Simulation summary

Crystal; Space group; System; Functional; Calculated widest gap near the Fermi level [eV]; Calculated gap between filled and empty levels [eV]; experiment
InGa5P6; Pm; -; vdW-DF-C09; 1.346; 1.346; -
Ga4Se3S; Pmc21; -; HSE06+D3(BJ); 1.806; 1.806; -
GeSi13; Cm; P substituting for Si (site 8 of 13), 3.85% P; GFN1-xTB (tight binding); 0.503; 0.000; -
α-tin monosulfide; Pnma; -; PBE0-1/3; 2.350; 2.350; band gap 1.09 eV (orthorhombic, 300 K, direct)